r²SCAN+SOC predicts that a neutral H interstitial in Sn2Si3 in Cm (30-atom cell, Si-rich) (remark: doubtful: it includes the strain energy of another functional's geometry) has an energy of formation of 1.23 eV.
r2SCAN gives a neutral Co-on-Fe antisite defect (Co_Fe) (site 1 of 6) in Fe14CoGe in Cmmm (32-atom supercell, referenced to the pure elements) an energy of formation of -0.44 eV.
r²SCAN+SOC gives a neutral Ga vacancy (Vac_Ga) in MgV2Ga4 in I4/mmm (28-atom supercell, referenced to the pure elements) an energy of formation of 1.31 eV.
HSE06 gives a neutral W vacancy (Vac_W) (next to 1 Ge and 9 Si) in VW4Ge2Si8 in Fmm2 (45-atom supercell, referenced to the pure elements) (remark: doubtful: it includes the strain energy of another functional's geometry) an energy of formation of 3.70 eV.
r2SCAN predicts that a neutral Sc vacancy (V_Sc) in ScNi2Si in P6_3/mmc (32-atom supercell, referenced to the pure elements) has an energy of formation of 4.32 eV.
MACE-MPA-0 (machine-learned potential) predicts that a neutral Sr vacancy in SrPd2ZnGa in I-4m2 (25-atom cell, from the pure elements) has an energy of formation of 3.03 eV.
r²SCAN+SOC gives a neutral S self-interstitial (S_i) in Sc4PSe2S in P2/m (32-atom supercell, referenced to the pure elements) (remark: doubtful: it includes the strain energy of another functional's geometry) an energy of formation of 2.18 eV.
HSE06 predicts that a neutral Se vacancy (next to 1 Cd and 3 Hg) in Cd6HgS5Se2 in R3m (42-atom cell, from the pure elements) has an energy of formation of 1.82 eV.
r2SCAN predicts that a neutral Y vacancy (V_Y) in YGa2Sb in P4/mmm (32-atom supercell, referenced to the pure elements) has an energy of formation of 2.60 eV.
r²SCAN+rVV10+SOC predicts that a neutral Tl vacancy (V_Tl) (site 1 of 2) in Tl2ZnI4 in P2_1 (28-atom supercell, referenced to the pure elements) (remark: doubtful: it includes the strain energy of another functional's geometry) has an energy of formation of 2.15 eV.
PBEsol gives a neutral Ba vacancy (V_Ba) (8-fold site) in Ba2AlTe4 in P2_1/m (28-atom supercell, referenced to the pure elements) (remark: doubtful: the k-mesh, or the interpolation on it, may be too coarse) an energy of formation of 5.36 eV.
SCAN+rVV10 gives a neutral Hf-on-Sb antisite defect (Hf_Sb) in Hf6VSb2 in P31m (27-atom supercell, referenced to the pure elements) (remark: doubtful: it includes the strain energy of another functional's geometry) an energy of formation of 2.81 eV.
PBEsol predicts that a neutral Pt vacancy (Vac_Pt) (site 2 of 4) in V2Pt9Ag in P4/mmm (24-atom supercell, referenced to the pure elements) has an energy of formation of 1.87 eV.
HSE06 gives a neutral Mg-on-In antisite defect (Mg_In) in Mg2In3GaO8 in R-3m (56-atom supercell, referenced to the pure elements) (remark: doubtful: it includes the strain energy of another functional's geometry) an energy of formation of 0.43 eV.
r²SCAN+D3(BJ)-ATM gives a neutral P self-interstitial (P_i) in RbVP2S7 in C2 (33-atom supercell, referenced to the pure elements) an energy of formation of 1.30 eV.
r²SCAN+D3(BJ)-ATM predicts that a neutral H interstitial in Mg3Zn8Sn in P3m1 (36-atom cell, from the pure elements) has an energy of formation of 0.76 eV.
HSE06 gives a neutral O vacancy (site 3 of 7) in Gd2CuS2Te2O14 in P-1 (42-atom cell, from the pure elements) (remark: doubtful: it includes the strain energy of another functional's geometry) an energy of formation of 3.11 eV.
HSE06 gives a neutral Pd vacancy (V_Pd) (site 1 of 4) in LaPd9In2 in P4/mmm (24-atom supercell, referenced to the pure elements) (remark: doubtful: it includes the strain energy of another functional's geometry) an energy of formation of 1.34 eV.
PBEsol gives a neutral Na vacancy in CsNa2CuO2 in I4/mmm (30-atom cell, from the pure elements) an energy of formation of 1.75 eV.
HSE06 gives a neutral Ge vacancy (V_Ge) (site 8 of 8) in ordered Sn0.2Ge0.8 in Cm (supercell of 30 atoms, under germanium-rich conditions) (remark: doubtful: it includes the strain energy of another functional's geometry) an energy of formation of 2.38 eV.
HSE06 predicts that a neutral Ru vacancy (V_Ru) in RuIr3 in P4/mmm (supercell of 32 atoms, under iridium-rich conditions) (remark: doubtful: it includes the strain energy of another functional's geometry) has an energy of formation of 2.75 eV.
rev-vdW-DF2 gives a neutral Sb-on-Sc antisite defect (Sb_Sc) in SrScSb in I4/mmm (30-atom supercell, referenced to the pure elements) (remark: doubtful: it includes the strain energy of another functional's geometry) an energy of formation of -0.15 eV.
r²SCAN+D3(BJ) gives a neutral Sn self-interstitial (Sn_i) in AuCuSn2 in P1 (24-atom supercell, referenced to the pure elements) (remark: doubtful: it includes the strain energy of another functional's geometry) an energy of formation of 1.15 eV.
r2SCAN gives a neutral Ta-on-Hf antisite defect (Ta_Hf) (next to 4 C and 2 N) in Hf2Ta2C3N in Pmmm (32-atom supercell, referenced to the pure elements) (remark: doubtful) an energy of formation of 1.33 eV.
r²SCAN+rVV10 predicts that a neutral Sc vacancy (V_Sc) in ScZnGaAl in Pmmm (32-atom supercell, referenced to the pure elements) has an energy of formation of 2.95 eV.
HSE06 gives a neutral O vacancy (V_O) (next to 3 Sc and 1 Zn) in MgSc4ZnO8 in R3m (28-atom supercell, referenced to the pure elements) an energy of formation of 6.03 eV.
r²SCAN+rVV10 gives a neutral Se vacancy (V_Se) in MnNiSe2O8 in P-3m1 (36-atom supercell, referenced to the pure elements) (remark: not the ground state; doubtful) an energy of formation of 7.77 eV.
r2SCAN gives a neutral P vacancy (site 1 of 5) in Ga5Al2P5As2 in Cm (28-atom cell, from the pure elements) an energy of formation of 3.83 eV.
HSE06 predicts that a neutral Ag self-interstitial (Ag_i) in Au3Ag2 in P4/m (supercell of 30 atoms, under gold-rich conditions) (remark: doubtful: it includes the strain energy of another functional's geometry) has an energy of formation of 3.92 eV.
SOGGA gives a neutral P vacancy (V_P) (site 2 of 2) in Al3N2P in Cm (36-atom supercell, referenced to the pure elements) an energy of formation of 1.33 eV.
PBEsol predicts that a neutral Ru vacancy (V_Ru) in Nb3MoRu2 in P4/mmm (24-atom supercell, referenced to the pure elements) has an energy of formation of 1.87 eV.
r²SCAN+D3(BJ) gives the neutral O interstitial (O_i) in KMgAgS2 in P2/c (40-atom supercell, referenced to the pure elements) an energy of formation of -1.02 eV.